Simulation summary

At the r2SCAN+rVV10 with HSE06 band edges level, the cubic ScAs(100)/tetragonal GeO₂(100) interface (remark: this method failed a lab check: a barrier's change between two metals on one substrate) shows an electron barrier of 0.676 eV and a hole barrier of 3.07 eV.